Simulation summary

a mean-field microkinetic model on RPBE//rev-vdW-DF2 (worse than guessing on published processes) predicts that the thermal ALD cycle IrH(CO)4 / purge / (CH3)2NNH2 / purge for Ir on Ir(111) (doses: 10 Pa for 2 s then 100 Pa for 10 s, with 5 s purges) (remark: this model missed its lab check; the model has no sink for the precursor's carbon, so any that stays limits growth; unlimited, CVD-like growth from an endless supply of gas) has a net GPC (Ir, 400 °C) of 120000 atoms/nm².
a mean-field microkinetic model on optB88-vdW//rev-vdW-DF2 (worse than guessing on published processes) gives thermally activated ALD of IrSi using IrH(PF$_{3}$)$_{4}$/SiCl$_{4}$/H$_{2}$ cycles on IrSi(011) terminated by silicon (cell edges b < a < c) (doses: 10 Pa for 2 s then 100 Pa for 10 s then 100 Pa for 10 s, with 5 s purges) (remark: this model missed its lab check; growth from the precursor alone may be false; some by-products' volatility is assumed; saturation is unsure, as dense layers rebuild the surface; no growth of IrSi, with solid IrP2 favoured; that may be false, as this functional puts deposition too far uphill) a net GPC (Ir, 100 °C) of 0.00 atoms/nm², a net GPC (Si, 100 °C) of 0.00 atoms/nm², a net GPC (Ir, 200 °C) of 0.00 atoms/nm² and a net GPC (Si, 200 °C) of 0.00 atoms/nm².